DFT results

Calculations on WIn8SSe6 (P3m1, #156) with rVV10 yield a calculated band gap of 0.0 eV.
Calculations on SnSi5C6 (Cm, #8) with GFN1-xTB (tight binding) yield a V/N of 12 Å^3/atom.